{"formula": "bare amorphous InGaZnO4", "case": "Cl atom (bonded to Ta, and to Zn of the surface) of intact adsorbed TaCl5, coverage 0.86 per nm²", "xc": "HSE06 ΔSCF on r²SCAN+rVV10 geometries", "remark": "not checked against measurements; one small patch, and a learned potential made the glass; partly dissociated, with a bond stretched by over 18%; a bond of the surface opens", "ΔBE(Cl 2p3/2) vs. Cl bonded to Ta at 2.27 Å in TaCl5(g) [eV]": -1.20}
{"formula": "clean (0001)-oriented α-Al2O3 surface", "case": "Cl atom (bonded to Al of the surface) of reacted SnCl4 (split into Cl3Sn (on Al and O) and Cl (on Al)), adsorbate coverage of 0.73 per nm²", "xc": "PBEsol ΔSCF on r²SCAN+rVV10 geometries", "remark": "not checked against measurements; other products may be lower", "EB(Cl 2p3/2) − EB(Cl 2p3/2, Cl bonded to Sn in SnCl4 gas) [eV]": -3.23}
{"formula": "bare NiAl(110) surface", "case": "Cl atom (bonded to B, and to Al of the surface; one of 2 alike) of intact adsorbed BCl3, adsorbate coverage of 1.08 per nm²", "xc": "RPBE ΔSCF on r²SCAN+rVV10 geometries", "remark": "not checked against measurements", "Cl 2p3/2 core-level shift (CLS) from Cl bound to B in gas-phase BCl3 after conversion to the vacuum scale by adding the adsorbate-free surface's work function [eV]": -3.09}
{"formula": "bare Mo(110) surface", "case": "Cl atom (bonded to 3 Mo of the surface) of reacted ClF3 (split into Cl (on Mo) and 3 × F (on Mo)), adsorbate coverage of 0.89 per nm²", "xc": "r²SCAN ΔSCF on r²SCAN+rVV10 geometries", "remark": "not checked against measurements; other products may be lower", "ΔEB(Cl 2p3/2) relative to Cl bound to 3 F in ClF3(g), with the adsorbate-free work function φ added to the Fermi-referenced EB [eV]": -8.76, "Cl 2p3/2 binding-energy shift excluding final-state relaxation, with the pre-adsorption surface work function added (reference: Cl bonded to 3 F in gas-phase ClF3) [eV]": -4.87, "screening contribution to the Cl 2p3/2 binding energy shift with respect to Cl bound to 3 F in gaseous ClF3, with the work function of the adsorbate-free surface added [eV]": -3.89}
{"formula": "bare Cu(111)", "case": "Cl atom (in Cl3MoO; bonded to Mo, and to 2 Cu of the surface) of the adsorbed product of the step MoOCl4 → MoOCl3* + Cl*, coverage 1.14 per nm²", "xc": "RPBE ΔSCF on r²SCAN+rVV10 geometries", "remark": "not checked against measurements; may be in another magnetic state; the product may have lower forms", "Cl 2p3/2 core-level shift (CLS) from Cl bound to Mo in gas-phase MoOCl4 after conversion to the vacuum scale by adding the adsorbate-free surface's work function [eV]": -2.60}
{"formula": "Ir(111) surface with a 1/4 ML (2×2) oxygen overlayer in fcc hollow sites", "case": "Cl atom (in AlCl2; bonded to Al) of reacted AlMeCl2 (split into AlCl2 (on Ir and O) and CH3 (on O)), adsorbate coverage of 0.98 per nm²", "xc": "PBEsol ΔSCF on r²SCAN+rVV10 geometries", "remark": "not checked against measurements; other products may be lower", "core-level Cl 2p3/2 binding-energy shift (relative to Cl bonded to Al in gaseous AlMeCl2, after adding the adsorbate-free surface's work function) [eV]": -1.88}
{"formula": "bare Ru(0001) surface", "case": "Cl atom (in Cl2Si; bonded to Si, and to Ru of the surface) of reacted Si2Cl6 (split into ClSi (on Ru), 3 × Cl (on Ru) and Cl2Si (on Ru)), adsorbate coverage of 0.99 per nm²", "xc": "PBEsol ΔSCF on r²SCAN+rVV10 geometries", "remark": "not checked against measurements; other products may be lower", "Cl 2p3/2 core-level shift (CLS) from Cl bound to Si in gas-phase Si2Cl6 after conversion to the vacuum scale by adding the adsorbate-free surface's work function [eV]": -2.17}
{"formula": "pristine NiSi(010) in the Pnma setting with b as the smallest lattice parameter", "case": "Cl atom (bonded to Si of the surface) of reacted SiMe3Cl (split into C3H9Si (on Si) and Cl (on Si)), adsorbate coverage of 0.89 per nm²", "xc": "RPBE ΔSCF on r²SCAN+rVV10 geometries", "remark": "not checked against measurements; the thin slab distorts; the surface is metastable, as it has a lower form; other products may be lower", "core-level Cl 2p3/2 binding-energy shift (relative to Cl bonded to Si in gaseous SiMe3Cl, after adding the adsorbate-free surface's work function) [eV]": -2.04}